Simulation summary

formula & space group & theory & average volume per atom [Å³/atom] \\
\hline
GaPd₂La & P6₃/mmc, no. 194 & MACE-MPA-0 (machine-learned potential) & 21 \\
Co₂YCaGe₂ & C2/m, no. 12 & HSE06 & 19 \\